DFT results

second intermediate in Sc–N bond cleavage of Sc(OH)2(H2O)-NHSc(OH)2(H2O) (ScN cluster model) by H3PO4 in water, 3 further explicit waters, etchant at 1 mol/L, a path on which the metal first binds the new group; at this point: with the bond whole and a new group other than water on the metal by B3LYP-D4/C-PCM => Sc(central)–N(leaving) bond length 2.221 angstrom
first transition state for Sc-N bond cleavage by F⁻ in the ScN cluster model Sc(OH)2(H2O)-NHSc(OH)2(H2O) in water, 3 further explicit waters, etchant at 1 mol/L, a path on which the metal first binds the new group; at this point: Sc-F forms by B3LYP-D4/C-PCM => Sc(central)–N(leaving) bond length 2.168 angstrom, imaginary frequency (absolute value) 75 cm-1, length of the forming Sc–F bond 3.085 angstrom, angle between the forming bond and the leaving-group bond 77 °